Calculated properties

According to r2SCAN, rocksalt silver fluoride (Fm-3m, no. 225) (+1% isotropic strain within the (110) plane) has a theoretical electronic band gap of 0.00 eV. In the lab, unstrained AgF (rocksalt, Fm-3m) shows a band gap of 2.8 eV (indirect).

According to RPBE, a two-dimensional crystal of In2SbBr (with the lattice vectors of In2SbCl) has a theoretical electronic band gap of 1.22 eV.

According to GW (G₀W₀@PBE), ScInAg2O4 (P-3m1, no. 164) has a theoretical electronic band gap of 1.95 eV.

At the PBE0@PBE level, monoclinic HfO2 (P21/c) shows a theoretical electronic band gap of 6.62 eV. When it is measured, the band gap is 5.7 eV (monoclinic).

At the GW (G₀W₀@PBE) level, lead fluoride (Fm-3m, no. 225) shows a theoretical electronic band gap of 6.13 eV. Experiment gives it a band gap of 5.0 eV (CaF2 type, approximate).

At the rev-vdW-DF2 level, GaB2N3 (C2/m, no. 12) shows a theoretical electronic band gap of 2.23 eV.

At the PBEsol level, NbTi5 (Pmm2, no. 25) (-3% biaxial strain in (001), no Poisson relaxation) shows a theoretical electronic band gap of 0.00 eV.

At the HSE06@PBE level, Ge3Si3N8 (P-6) shows a theoretical electronic band gap of 4.50 eV.